r2SCAN+U run on Mn2Fe3F13 in Cmmm finished: magnetization M = 0.0 Bohr magnetons per atom
r2SCAN+rVV10 run on Ni3SnTe4 in C2/m finished: density = 7.92 g/cc, E_compound − E_competing phases = 33 meV atom⁻¹, cohesive energy (E_coh) = 3.76 eV/atom, total DOS at the Fermi energy = 0.54 per eV per atom
HSE06 run on Ac6OsO12 in R-3 finished: calculated E_gap = 1.5 eV
r²SCAN run on SrCa2LaMnFeNb2O12 in Cc, (010) slab finished: E_surf = 1.8 J/m²